According to r²SCAN on HSE06 geometries, a W-on-Al substitution in wurtzite AlN in No. 186 (charge +2, spin 1/2, about Cs symmetry, nucleus: Al with 4 N at 1.85 to 1.99 Å, 3.05 Å from the atom with the most spin, mean of 2 alike) (remark: the isotropic part lacks core polarization) has an isotropic hyperfine parameter a for ²⁷Al of 8.40 MHz and a ²⁷Al anisotropic hyperfine constant b (A∥ = a + 2b) of 0.62 MHz.
At the PBEsol on HSE06 geometries level, Hf on Al's site next to Hf on Al's site in α-Al2O3 in R-3c (charge 0, spin 1, about Ci symmetry, nucleus: Al with 6 O at 1.84 to 2.01 Å, 3.57 Å from the atom with the most spin, mean of 2 alike) (remark: the ground state is unsure; the isotropic part lacks core polarization) shows an isotropic hyperfine parameter a for ²⁷Al of 8.51 MHz and a ²⁷Al anisotropic hyperfine constant b (A∥ = a + 2b) of 0.49 MHz.